Calculated properties

* clean (111) facet of bixbyite-structured In2O3, surface In atom (bonded to 5 O, and to Cl of the adsorbate; 0.8 Å below the adsorbate-free surface's top heavy atom) beside reacted HfCl4 (split into Cl3Hf (on In and O) and Cl (on In)), adsorption density 0.56 nm⁻²: r²SCAN ΔSCF on r²SCAN+rVV10 geometries (remark: its lab check passed, but had no case like this; other products may be lower) core-level In 3d5/2 binding-energy shift (relative to the substrate's own line) -0.08 eV, initial-state part of the In 3d5/2 shift (relative to the substrate's own line) -0.19 eV, final-state (screening) part of the In 3d5/2 shift (relative to the substrate's own line) 0.11 eV